Formula  System  Functional  Remark  Result
adsorbate-free β-Si₃N₄(0001)  N atom (bonded to 2 C and Ta, and to Si of the surface; N-C 1.49 to 1.50 Å, N-Ta 2.38 Å, N-surface Si 1.85 Å) of intact adsorbed Ta(NMe2)5, θ = 0.67 nm⁻²  HSE06 ΔSCF on r2SCAN+rVV10 geometries  its lab check passed, but had no case like this; the surface is metastable, as it has a lower form; at best metastable, as a reacted form is lower  N 1s core-level binding energy (CLBE, from the surface's pre-adsorption vacuum level, aligned to one measured peak) 404.96 eV; XPS chemical shift of N 1s from the substrate component 2.30 eV
uncovered, distorted (100) face of TaN in its cubic phase  surface N atom (bonded to 2 Ta, and to C of the adsorbate; 0.8 Å above the adsorbate-free surface's top heavy atom) beside reacted CF2 (split into C (on N and Ta) and 2 × F (on Ta)), θ = 0.65 nm⁻²  r2SCAN ΔSCF on r2SCAN+rVV10 geometries  its lab check passed, but had no case like this; the thin slab distorts; the surface is metastable, as it has a lower form; the slab is probably too thin, so it may be 0.4 eV off; other products may be lower  N 1s binding energy (referenced to the Fermi level, calibrated to one measured line) 397.33 eV; XPS chemical shift of N 1s from the substrate component -1.10 eV; initial-state component of the N 1s binding energy shift with respect to the substrate line -1.33 eV; ΔBE_final(N 1s) vs. substrate peak 0.23 eV